Computed values

Crystal & Space group & Case & Method & Remark & Result \\
\hline
Ga4AlBN4Bi2 & Cm & - & HISS & - & density of electronic states g(E) within roughly 0.4 eV on either side of the Fermi level 0.141 states/eV per atom \\
Cd4STe3 & Pmn21 & - & hybrid DFT (HSE06) & - & theoretical largest E_g near the Fermi energy 1.585 eV; theoretical gap between the highest occupied and lowest unoccupied levels 1.585 eV \\
CrMnAl2 & - & (110) film, about 10 Å thick, with Ga for the outermost Al & DFT (PBEsol) & doubtful & E_vac − E_F 4.6 eV \\
PtGeSb & P2_1/c & (010) surface, 9.7 Å film & DFT (PBEsol) & - & E_vac − E_F 4.8 eV \\
NbMoPt14 & P4/mmm & neutral platinum vacancy defect (v_Pt) (site 5 of 5), 32-atom cell, from the pure elements & PET-MAD-S 1.6 (machine-learned potential) & - & defect formation energy 1.7 eV \\
TaNi5 & Cmmm & (100) surface, 7.2 Å film & DFT (PBEsol) & - & density of electronic states g(E) within roughly 0.2 eV on either side of the Fermi level 0.894 states/eV per atom \\
ZrCoSi & P2_1/m & - & DFT-LDA & doubtful: it includes the strain energy of another functional's geometry & heat of formation -0.9 eV atom⁻¹ \\
NbTi2SnS8 & C2 & sheet, 1 layer & PET-OMAD-S (machine-learned potential) & doubtful: it includes the strain energy of another functional's geometry & heat of formation -1.0 eV atom⁻¹ \\